formula, space group, case, method, remark, result
Ga3Pd7, "C2/m, no. 12", r2SCAN-optimized geometry with lattice parameters b < c < a, r2SCAN, -, "ρλ product (constant mean free path, from the direction-averaged conductivity) 19.1 ×10⁻¹⁶ Ω m²"
removal of one neutral oxygen atom from gaseous IrO2Cl2⁻ to leave IrOCl2⁻, -, -, ωB97M-V//ωB97X-D3(BJ), "not checked against measurements; unsure, as CCSD(T) disagrees", dissociation energy D_0 4.29 eV
interstitial H near the interface of amorphous SiO2 on amorphous InGaZnO4, -, "5.7 Å into the amorphous SiO2 from interface 1, bonded to 1 O at charge +1, bonded to 1 Si at charge -1, Fermi level at the VBM of amorphous InGaZnO4, against H2 molecules", HSE06, one site in one model; not checked against measurements, formation energy (q = 0) 2.28 eV
amorphous InGaZnO4 generated with a cooling rate of 270 K/ps, -, "Zn atom (bonded to 4 O; to 5 O without the defect; 2.21 Å from the defect) at interstitial H (charge -1; as a hydroxyl; nearest metals Zn at 2.2 Å, Zn at 2.3 Å, In at 2.5 Å, In at 2.6 Å and In at 2.7 Å)", HSE06 on r²SCAN geometries, "such values missed their lab check; a learned potential made the glass; metals trap two of the electrons, and in HSE06 such forms are almost never as stable as charge +1; includes a lasting rearrangement of the glass", ⁶⁷Zn quadrupole coupling C_Q (eQV_zz/h) -22.2 MHz
LuB4, "P4/mbm, no. 127", crystal structure from r2SCAN, r2SCAN, -, Fermi velocity averaged over the Fermi surface 7.51 ×10⁵ m/s
Σ3 (112)[1-10] symmetric tilt grain boundary in bcc Mo, -, "tension normal to the boundary at 0 K, lateral lattice fixed, 20-site bicrystal, minimum width 2.7 Å, boundary spacing 13 Å, 450 eV cutoff", RPBE, not checked against measurements; usually a few % past an instability, maximum normal stress in a first-principles tensile test 36.7 GPa
a free-standing (111) film of 8 cation layers cut from polar orthorhombic (Pca21) Hf0.5Zr0.5O2, -, "polar axis c, Hf and Zr in alternate planes, with 4 H2O taken up on each face per 45 Å² cell", r²SCAN+rVV10, not checked against measurements, mean cation–anion bond length in cation layer 7 (numbered from the positively polarized face) 2.132 Å; mean cation–anion bond length in cation layer 8 (numbered from the positively polarized face) 2.137 Å
HNEtMe adsorbed on α-cristobalite SiO2(101) with 2.4 OSiMe3 and 2.4 OH per nm², -, "adsorbed without dissociation, 0.61/nm²", r²SCAN+rVV10, "distant slab atoms move, so it may depend on the cell's size; one of several forms of this termination", "deformation energy of the surface 0.45 eV; adsorbate distortion energy 0.04 eV; E_int between the deformed adsorbate and surface -1.21 eV; E_ads,nl (nonlocal dispersion part of the adsorption energy) -0.39 eV"
wurtzite AlN containing 16.7 at.% lanthanum relative to total cations, -, "(0001) film, ε_xx = ε_yy = +3%, single SQS cell (Al40La8N48)", LDA, not checked against measurements, lattice parameter a 3.321 Å; lattice constant c 5.030 Å
"amorphous MoO3 with an OH density of 4.1 nm⁻², as a model of native Mo oxide", -, "reaction aniline → NHPh* + H* (by N-H scission), 1.46 nm² supercell", r²SCAN+rVV10, this method missed its lab check on barriers; a spin crossing wasn't calculated; an electron probably moves on adsorption; its electronic state is in doubt; one patch of a glass that a learned potential made; the adsorbed molecule is an ion; the path was followed in a higher electronic state, E_a from the adsorbed state 1.47 eV
the gas-phase dissociative ionization e⁻ + RuHF3 → RuF3⁺ + H + 2 e⁻, -, -, CCSD(T)//ωB97X-D3(BJ), not checked against measurements; a ground state's spin is unsure, thermochemical onset at 0 K 13.01 eV
O vacancy near an interface of the HfO2/SiO2/Si(110) stack, -, "1.9 Å into the amorphous SiO2 from interface 1, the upper (110) face of Si against SiO2, total charge 0, reaction: Si-Si + H2 → Si-H + H-Si", r²SCAN+rVV10, one path at one site in one model; not checked against measurements, E_a (forward) 1.72 eV; reverse barrier 2.20 eV; reaction energy -0.48 eV
"Be-substituted wurtzite Al0.67Sc0.33N, 18.8% on cation sites, with 6.25% of N sites vacant to compensate", -, "zero external stress, random alloy modelled by one Al23Sc16Be9N45 SQS", LDA, -, "static dielectric constant perpendicular to c at fixed strain 10.28; ε_zz (static, z ∥ c) at constant strain 16.94"
vacant O site near the boundary between non-crystalline Al2O3 and non-crystalline InGaZnO4, -, "0.4 Å into the amorphous Al2O3 from interface 2, total charge +2, reaction: H in the O vacancy + H on a nearby anion → the vacancy + H2", r2SCAN, one path at one site in one model; not checked against measurements, E_a (forward) 1.55 eV; reverse barrier 0.08 eV; reaction energy 1.47 eV
gaseous Y(iPr-fmd)2⁻, -, "singlet, anion of: bis(N,N'-diisopropylformamidinato)yttrium", ωB97X-D3(BJ), a ground state's spin is unsure; more diffuse functions might bind the anion more; the ion is at best metastable, distance from central Y to ligand N 2.385 Å; θ_min(N–Y–N) 57 °; maximum bond angle θ(N-Y-N) 142 °
second intermediate in the aqueous cleavage of the Si-Ge bond of SiH(GeH3)2-GeH3 (a cluster model of SiGe) by F⁻, -, "3 further explicit waters, etchant at 1 mol/L, associative path; at this point: with the bond broken and a new group on the center", ωB97M-V/SMD//B3LYP-D4, -, Wiberg bond index (WBI) for the Si-Ge bond to the departing group 0.07; partial charge on the central Si from IAO population analysis 0.75 e; IAO atomic charge on the departing Ge atom -0.30 e; Wiberg index of the Si–F bond just formed 0.54
bare anatase TiO2(101), -, "ordered monolayer of the thiol C2H6S (R-SH → RS* + H*, R = ethyl, H* on a surface anion)", rev-vdW-DF2, "not checked against measurements; a small difference, which magnifies errors; at one density or more, protons moved, so the layer isn't quite the equation's product", ΔE_rxn per additional molecule for a coverage change from 2.58 to 3.45 nm⁻² (exothermic if negative) -0.8 eV; ΔE_rxn per additional molecule for a coverage change from 3.45 to 5.17 nm⁻² (exothermic if negative) -0.8 eV
gas-phase electron-impact dissociative ionization e + Sr(OH)2 → Sr(OH)⁺ + OH + 2e, -, -, r²SCAN-D4//ωB97X-D3(BJ), not checked against measurements, thermochemical onset at 0 K 9.37 eV
ordered InAs0.25P0.75, "P-43m, no. 215", "silicon on the phosphorus site (Si(P)), ordered phase of the alloy", r²SCAN+rVV10 with HSE06 band edges, not converged with the cell's size; this method missed its lab check, E(0/-1) - E_VBM 0.13 eV; E_CBM - E(0/-1) 1.02 eV
gas-phase reaction ZnCl2(NH3) → ZnCl2 + NH3, -, -, PBE0-D3(BJ), -, "r(Zn-N), leaving ligand, reactant geometry 2.110 Å; total WMBO to the leaving ligand 0.20; relaxed stretching force constant of the bond being broken 83 N/m; sum of Bader atomic charges over the leaving ligand in the reactant 0.14 e; unrelaxed electronic dissociation energy 118 kJ mol⁻¹"
AlNi, "Pm-3m, no. 221", "chlorine interstitial defect (Cl(i)), energetically preferred site, Cl with 2 Ni and 2 Al neighbors", r2SCAN, -, shortest Cl-Ni interatomic distance 2.07 Å; shortest Cl-Al interatomic distance 2.12 Å; shortest distance from Cl to any Al site of the undistorted host lattice 1.58 Å
Pca2_1 HfO2 (001) slab in vacuum (6 cation layers), -, "polar axis along c, under +1.5% biaxial strain, 1 OH⁻ adsorbed on the positive surface and 1 H⁺ on the negative surface per 27 Å² cell", LDA on r²SCAN+rVV10 geometries, "not checked against measurements; rough, as the bare film leaves this phase", "energy of reaction of the pristine film with H2O, per charge pair formed on its faces (negative if exothermic) -1.538 eV"
"w-Al0.75Sc0.25N:(Si,C) with Si substituting 4.17% of cations and C substituting 4.17% of anions", -, "cell and ions relaxed to zero stress, one Al34Sc12Si2C2N46 SQS cell, single ferroelectric domain", r²SCAN+rVV10, -, clamped-ion piezoelectric constant e33 -0.49 C/m2; internal-strain contribution to the piezoelectric constant e33 2.90 C/m2; C33 at fixed internal atomic coordinates 393 GPa
gas-phase dissociative electron attachment e⁻ + SiBr(OMe) → SiBr⁻ + OCH3, -, -, PBE0-D3(BJ)//ωB97X-D3(BJ), not checked against measurements, thermochemical onset at 0 K 3.10 eV
parallel MoS2 bilayer at 50% of the in-plane displacement from AbA BcB to AbA CaC, -, "vertical pressure P_z = 4 GPa, site labels in bottom-up order, uppercase anions", r²SCAN+rVV10, not checked against measurements, relative stacking enthalpy (AbA BcB set to zero) 35.89 meV per unit cell; d_int (distance between the layers' facing atomic planes) 2.867 Å
antiparallel bilayer HfSe2 with AbC AcB stacking, -, "vertical pressure P_z = 8 GPa, site labels in bottom-up order, uppercase anions", HSE06 on r²SCAN+rVV10 geometries, not checked against measurements, electrostatic potential offset Δφ of the upper layer relative to the lower (averaged over atomic positions) 49.3 mV
Sc2O3 cluster model ScF2(H2O)-OSc(OH)2(H2O) in the intermediate state of its Sc–O bond-breaking reaction with F⁻ in water, -, "3 further explicit waters, etchant at 1 mol/L, a path on which the metal first binds the new group; at this point: with the bond whole and a new group other than water on the metal", ωB97M-V/SMD//B3LYP-D4, -, Wiberg bond index (WBI) for the Sc-O bond to the departing group 0.39; partial charge on the central Sc from IAO population analysis 1.41 e; IAO atomic charge on the departing O atom -0.87 e
gaseous SeF6⁻, -, "doublet, anion of: selenium hexafluoride", ωB97X-D3(BJ), -, q_Hirshfeld(Se) 0.60 e; q_Hirshfeld per F atom -0.27 e; Hirshfeld spin density on Se 0.20; per-atom F Hirshfeld spin population 0.13
amorphous 1:3:2 indium-gallium-zinc oxide, -, "O atom (bonded to 2 In and 1 Ga at 1.84 to 2.19 Å), melt-quench model no. 1, without defects", r²SCAN with semicore states, such values missed their lab check; a learned potential made the glass, C_Q(¹⁷O) 3.75 MHz
amorphous 2:2:1 indium-gallium-zinc oxide, -, "O atom (bonded to 3 In and 1 Ga; 2.68 Å from the defect) at interstitial H (charge -1; as H on metal; nearest metals Ga at 1.8 Å, In at 2.0 Å, In at 2.7 Å, In at 3.0 Å and Ga at 3.0 Å)", LAK on r²SCAN geometries, such values missed their lab check; a learned potential made the glass; usually not the lowest form at this charge, C_Q(¹⁷O) 3.13 MHz
the aqueous cleavage of the Si-C bond of Si(CH2SiH3)F2-CH2SiH3 (a cluster model of SiC or SiCO) by HF2⁻, -, "3 further explicit waters, etchant at 1 mol/L, associative path", LC-ωPBE-D3(BJ)/SMD//B3LYP-D4, this method missed its lab check, activation free energy at 25 °C (largest rise from the reactants or any earlier minimum) 145.9 kJ mol⁻¹; lg(k/s⁻¹) per bond from Eyring theory at 25 °C and c(etchant) = 1 mol/L -12.8
gas-phase dissociative ionization e⁻ + NiCl2(cod) → NiCl(cod)⁺ + Cl + 2 e⁻, -, "cod: 1,5-cyclooctadiene", PBE0-D3(BJ)//ωB97X-D3(BJ), not checked against measurements; a ground state's spin is unsure, thermochemical onset at 0 K 9.99 eV